Calculated properties

According to HSE06//r²SCAN+rVV10, a reorganized amorphous InGaZnO4 surface with OH termination after HF adsorption to a coverage of 6.9 nm⁻² (1.16 nm² surface cell) (remark: a rebuilt layer, which a real surface needn't reach; one patch of a glass that a learned potential made) has a shift of the vacuum level from the unmodified surface (against the potential deep in the slab) of 0.48 eV.